PBEsol ΔSCF on r2SCAN+rVV10 geometries gives a C atom (in a molecule with no bond to the surface; bonded to 3 H and C; 3.5 Å above the adsorbate-free surface's top heavy atom; one of 2 alike) of intact adsorbed (3-aminopropyl)triethoxysilane on amorphous SiO2 with 4.1 Si-CH3 per nm² (coverage 0.69 per nm²) (remark: not checked against measurements; one small patch, and a learned potential made the glass) a core-level C 1s binding-energy shift (relative to C bonded to 3 H and C in gaseous APTES) of -0.13 eV.
r2SCAN gives a Ga atom (bonded to 5 O; 3.92 Å from the defect) (the higher in shift of 2 such) at interstitial H (charge -1; as H on metal; nearest metals Ga at 1.7 Å, Zn at 1.9 Å, Ga at 2.4 Å, Ga at 2.6 Å and Ga at 3.2 Å) in amorphous InGaZnO4 (cooled at 3 K/ps) (remark: not checked against measurements; a learned potential made the glass; usually not the lowest form at this charge; without the cell's charged background, about 0.2 eV higher per unit of positive charge; with the core hole its sign may differ) an initial-state contribution to the Ga 1s binding energy shift from the average over Ga atoms in the defect-free film of 0.18 eV and an initial-state chemical shift of the Ga 1s XPS binding energy from the same atom's defect-free value of -0.06 eV.